formula; space group; system; functional; result; observed
IrPtSi₂; -; thin (100)-oriented layer, approximately 7 Å thick, indexed in the unit cell of the ordered structure; DFT-PBEsol; calculated band gap 0.00 eV; -
Hf₂Zr₃NbN₆; P2/m; neutral oxygen interstitial, 24-atom simulation cell; DFT (r2SCAN); largest host-atom relaxation distance 0.426 Å; -
SnSi₂CGe₂(010) surface; Cm; 3.7 Å thick film; DFT-PBE; calculated Eg (direct) 0.939 eV; -
SnGeO₄; Cmmm; -; DFT (LDA); "lattice parameter along the a axis 6.395 Å; unit-cell parameter b 6.503 Å; lattice constant c 3.042 Å"; -
Al₂AsSb(11-20) surface; R3m; 10.4 Å thick film; DFT (LDA); surface formation energy 0.74 J/m^2; -
InGa3SeS3; P3m1; neutral In-on-Ga antisite (site 1 of 3), 32-atom cell; HSE06@PBE; "calculated widest band gap in the vicinity of the Fermi level 1.863 eV; calculated energy separation between the highest filled and lowest empty states 1.863 eV"; -
Cd₇S₅Se₂; R3m; neutral vacancy on the cadmium sublattice (site 4 of 7), pure-element reservoirs, 42-atom supercell; PET-OMat-S (machine-learned potential); formation enthalpy 3.65 eV; -
RuNiSi₂; P2₁; -; DFT-PBEsol; E_form -0.69 eV per atom; -
TaMoS₄; C2/m; -; DFT (LDA); calculated band gap 0.00 eV; -
L10 CoPt; P4/mmm; (101) surface, 8.7 Å film; DFT-PBE; "nearest-neighbor distance averaged over all atoms 2.567 Å; film thickness measured between the outermost atomic centers 6.552 Å; minimum nearest-neighbour distance 2.512 Å"; -
alumina (Al₂O₃); R3m; (11-20)-oriented surface, 6.0 Å thick film; PET-OMAD-S (machine-learned potential); surface formation energy 1.24 J/m^2; Al2O3 (phase not stated): mean surface energy 0.905 J/m² (polycrystal)
PtNi₂(010) surface; P2₁/m; 5.3 Å thick film; MACE-MPA-0 (machine-learned potential); surface formation energy 2.12 J/m^2; -